Simulation summary

Si(100)-(2×1):H with one H per dimer atom, etch step (*Si)2(*SiH)SiH + HCl(g) → (*Si)2SiHCl + *SiH2 (HCl breaking the Si-Si dimer bond; biaxially strained by +2%), 1.23 nm² cell by HSE06-D3(BJ)//r²SCAN+rVV10 with a CCSD(T) cluster correction (remark: r2SCAN+rVV10 missed its lab check on barriers) → activation barrier (from the adsorbed state) 1.67 eV, overall barrier (largest rise from any state to a later one) 1.67 eV
MoS2 (2H polytype, P63/mmc) containing 3.7×10²⁰ Re atoms per cm³ on 2% of its Mo lattice sites, bulk layered crystal, periodic array of neutral dopants, at the undoped r2SCAN+rVV10 lattice, no spin-orbit coupling by LAK on r²SCAN+rVV10 geometries (remark: not checked against measurements; its carriers are neither clearly free nor bound; the conduction band edge is ill-defined) → shift on doping of the lowest level into which the conduction band edge splits (majority spin) -0.085 eV, spectral weight of the lowest level into which the conduction band edge splits (majority spin) 23 %, shift on doping of the second-lowest level into which the conduction band edge splits (majority spin) -0.026 eV, spectral weight of the second-lowest level into which the conduction band edge splits (majority spin) 69 %
Co(CH2CHCH2)(CO)3/H2O2 thermal ALD process for Co on Co(0001), doses: 10 Pa for 2 s then 100 Pa for 10 s, with 5 s purges by a mean-field microkinetic model on RPBE//rev-vdW-DF2 (worse than guessing on published processes) (remark: this model missed its lab check; the model has no sink for the precursor's carbon, so any that stays limits growth; saturation is unsure, as dense layers rebuild the surface) → lowest temperature of the ALD window (scanned from 50 to 400 °C) 300 °C
ZnF2(110) with an extra ZnF2 formula unit, ligand transfer F* + Al(CH3)3 → CH3* + AlF(CH3)2, which hands CH3 to the added Zn atom (originally bonded to 5 F), 1.65 nm² cell by ωB97M-V//r²SCAN+rVV10 (remark: not checked against measurements) → adsorption energy before reaction (negative if bound) -2.08 eV
bare Cu(100), surface Cu atom (bonded to 8 Cu, and to F of the adsorbate; 0.1 Å above the adsorbate-free surface's top heavy atom; one of 4 alike) beside reacted F2 (split into 2 × F (on Cu)), coverage 0.99 per nm² by r²SCAN ΔSCF on r²SCAN+rVV10 geometries (remark: its lab check passed, but had no case like this; other products may be lower) → core-level Cu 2p3/2 binding energy (from the Fermi level, calibrated to one measured line) 932.16 eV, core-level Cu 2p3/2 binding-energy shift (relative to the substrate's own line) -0.64 eV, initial-state part of the Cu 2p3/2 shift (relative to the substrate's own line) -0.75 eV, final-state (screening) part of the Cu 2p3/2 shift (relative to the substrate's own line) 0.11 eV
Rh(cyclo[C(CHCH3)CHCHCHCH])* on Rh(100) by optB88-vdW//rev-vdW-DF2 (remark: the same calculation in rev-vdW-DF2 missed its lab check; an adsorbate's ring lies on the surface, and has nearly left its metal) → formation energy (against Rh(s), CH4(g) and H2(g)) 5.25 eV
amorphous In-Ga oxide (In:Ga = 1:2), O atom (bonded to 1 In and 2 Ga; to 2 In and 1 Ga without the defect; 1.58 Å from the defect) at an O vacancy (charge +2; the missing O was bonded to 2 Ga; nearest metals Ga at 1.9 Å, Ga at 2.7 Å, Ga at 2.8 Å, In at 2.8 Å and Ga at 3.1 Å) by LAK on r²SCAN geometries (remark: such values missed their lab check; a learned potential made the glass) → quadrupole coupling C_Q of ¹⁷O 4.53 MHz
3C-SiC (F-43m) with Ti on 1.56% of the Si sites (7.6×10²⁰ cm⁻³), periodic array of neutral dopants, at the undoped r2SCAN lattice, no spin-orbit coupling by TASK on r²SCAN geometries (remark: not checked against measurements) → band velocity relative to the undoped band's (corrected for the array's band folding, conduction band, at the level that one electron per dopant would reach) 0.94, spectral weight kept by the unfolded band (conduction band, at the level that one electron per dopant would reach) 93 %, share of the band on Ti (conduction band, at the level that one electron per dopant would reach) 7.9 %, share of the band on the replaced atom before doping (conduction band, at the level that one electron per dopant would reach) 1.1 %
Si4O5N2/Si(001) stack, O atom (bonded to 2 Si at 1.60 to 1.72 Å with an angle of 149°; 2.4 Å from the defect's centre; 0.2 Å into the Si from the interface) at interstitial H (charge -1; 0.1 Å into the amorphous Si4O5N2 from the interface) in a stack by r²SCAN ΔSCF on HSE06 geometries (remark: atoms' shifts narrowly missed their lab check; one small model of the interface) → core-level O 1s binding-energy shift (relative to the same atom without the defect) -0.77 eV
individual iridium adatom on the surface of monolayer 1T-SnS2 by r²SCAN+rVV10 → distance to the nearest S atom (at its lowest site) 2.25 Å, height above the clean surface's outermost atom (at its lowest site) 0.09 Å, Bader charge (at its lowest site) 0.07 e, magnitude of its Hirshfeld spin moment (at its lowest site) 0.44 μB
α-cristobalite SiO2(101) with 4.9 Q³ silanols/nm², N atom (in C2H7NSSb; bonded to 2 C and Sb; accepting an H bond from O) of the adsorbed product of the step O-Sb(NMe2)2* + H2S → O-Sb(NMe2)(SH)* + HNMe2 (earlier: Sb(NMe2)3 binds at O-H and loses NMe2 as HNMe2), coverage 0.61 per nm² by HSE06 ΔSCF on r²SCAN+rVV10 geometries (remark: its lab check passed, but had no case like this; the product may have lower forms; less sure, as electrons probably drifted into a level that the hole pulls down) → core-level N 1s binding energy (from the vacuum level of the adsorbate-free surface, calibrated to one measured line) 404.39 eV
an extra Rh atom in amorphous TiSi2O6, mean over cells' lowest sites by r²SCAN+rVV10 on r²SCAN geometries (remark: not checked against measurements; a learned potential made the glass) → transition level above valence band (+3/+2) 0.86 eV, transition level above valence band (+2/+1) 1.40 eV, transition level above valence band (+1/0) 2.65 eV, transition level above valence band (0/-1) 3.25 eV
amorphous In-Ga-Zn oxide (In:Ga:Zn = 10:1:1), O atom (neighbours In at 2.13 Å (which has 4 O), In at 2.21 Å (5 O), In at 2.38 Å (6 O), In at 2.40 Å (5 O); 2.5 Å from the defect) at an O vacancy (charge +2; the missing O was bonded to 4 In; nearest metals In at 2.3 Å, In at 2.5 Å, In at 2.5 Å, In at 3.1 Å and In at 3.6 Å) by LAK on r²SCAN geometries (remark: such values missed their lab check; a learned potential made the glass; the sign means little, as η is near 1) → quadrupole coupling C_Q of ¹⁷O -1.36 MHz, field-gradient asymmetry η 0.87
bare rutile TiO2(110), C atom (in C3H9Si; bonded to 3 H and Si; C-Si 1.88 Å) of reacted SiMe3Cl (split into C3H9Si (on O) and Cl (on Ti)), coverage 0.87 per nm² by r²SCAN ΔSCF on r²SCAN+rVV10 geometries (remark: not checked against measurements; other products may be lower) → core-level C 1s binding-energy shift (relative to C bonded to 3 H and Si in gaseous SiMe3Cl) -0.61 eV, initial-state part of the C 1s shift (relative to C bonded to 3 H and Si in gaseous SiMe3Cl) 0.70 eV, final-state (screening) part of the C 1s shift (relative to C bonded to 3 H and Si in gaseous SiMe3Cl) -1.31 eV
β-Si3N4(10-10) with 4.5 NH2 and 4.5 NH per nm², after replacing 1.5 NH2 per nm² by Cl, reaction NH2(surface) + 1/2 Cl2(g) → Cl(surface) + 1/2 N2(g) + H2(g), 1.32 nm² cell by r²SCAN+rVV10 (remark: not checked against measurements) → mean reaction energy (from zero up to this coverage) -0.27 eV
bixbyite In2O3 (Ia-3), Mg on In's site next to Si on In's site, charge +1, spin 1/2, on the In site with 6 O at a mean 2.18 Å and the In site with 6 O at a mean 2.19 Å, about C1 symmetry, nucleus: Si with 4 O at 1.66 to 1.70 Å, part of the defect, 2.81 Å from the atom with the most spin by DD-PBE0 on HSE06 geometries (remark: a lower, rearranged state exists) → net spin on the atom (in its Voronoi cell) -0.005 electrons